Calculated properties

Crystal, System, Functional, Remark, Result
amorphous SiBCN with 8 at.% H (Si28B24N54C8H10 model), "reaction B-C + H2O → B-OH + H-C of one molecule with one B-C bond, at one 1.61 Å bond picked as typical, with the attacked B bonded to 2 N and 1 C, and the leaving C to 1 B and 3 Si at angles of 102°, 110° and 132° to the bond, before the molecule comes", r2SCAN+rVV10, the glass is a bond-switching model, Bader charge on B at the site of attack 2.17 e; Bader effective charge of the departing C atom -2.74 e
"amorphous Si28B6P4O75 (BPSG, 3 B : 2 P : 14 Si)", "reaction B-O + HF → B-F + H-O of one molecule with one B-O bond, at one 1.36 Å bond picked as typical, with the attacked B bonded to 3 O, and the leaving O to 1 B and 1 Si at an angle of 127° to the bond, before the molecule comes", r2SCAN+rVV10, the glass is a bond-switching model, Bader charge on B at the site of attack 2.42 e; Bader effective charge of the departing O atom -1.62 e